DFT results

A neutral missing Ni atom in NiFe [R-3m] (Ni-rich case, periodic cell with 32 atoms) was studied in GGA-PBE, where its defect formation energy equals 1.90 eV. Within PET-OMat-S (machine-learned potential), a neutral missing Ge atom (site 5 of 5) in Ge<sub>5</sub>Si<sub>7</sub> [Cm] (Si-rich case, periodic cell with 36 atoms) is found to have a defect formation energy of 2.81 eV. A neutral missing Cu atom in AgCuAl [Imm2] (27-site supercell, all Δμ = 0 relative to the elemental phases) was studied in PET-OMat-S (machine-learned potential) (remark: doubtful), where its defect formation energy equals 0.36 eV. Within PET-OMat-S (machine-learned potential), a neutral missing Te atom in a sheet of MoTe<sub>2</sub> (Te-rich case, periodic cell with 36 atoms) is found to have a defect formation energy of 2.69 eV. A neutral missing S atom (site 1 of 8) in HfSn<sub>3</sub>S<sub>8</sub> [Cm] (24-site supercell, all Δμ = 0 relative to the elemental phases) was studied in r2SCAN meta-GGA (remark: doubtful: it includes the strain energy of another functional's geometry), where its defect formation energy equals 1.87 eV. Within revPBE+D3(BJ), a neutral missing O atom (4-fold site) in HAlO<sub>2</sub> [Cmc2<sub>1</sub>] (in-plane strain: +0.8% biaxial, plane: (010), cell size: 32 atoms, μ<sub>i</sub> = μ<sub>i</sub>(pure element)) (remark: doubtful: it includes the strain energy of another functional's geometry) is found to have a defect formation energy of 6.81 eV. Within SevenNet-l3i5 (machine-learned potential), a neutral Li interstitial in Sc3In4GaBAl3N12 [P3] (24-atom cell, from the pure elements) is found to have a defect formation energy of 0.21 eV. Within r²SCAN+D3(BJ), a neutral missing Se atom (site 3 of 3) in HfZrSe<sub>3</sub>Te [P3m1] (24-site supercell, all Δμ = 0 relative to the elemental phases) is found to have a defect formation energy of 4.14 eV.